Crystal, Symmetry, System, Method, H2O adsorption energy using the regularized-restored SCAN (r²SCAN) functional [eV], NH3 adsorption energy using the regularized-restored SCAN (r²SCAN) functional [eV], H2O adsorption energy minus NH3 adsorption energy with the r2SCAN meta-GGA functional [eV]
(1 1 0)-oriented ZnAg2Mg surface, Fm-3m, -, r2SCAN, -0.72, -0.91, 0.187
SrCu3O4, Cmmm, (001) surface, r2SCAN, -0.85, -0.75, -0.096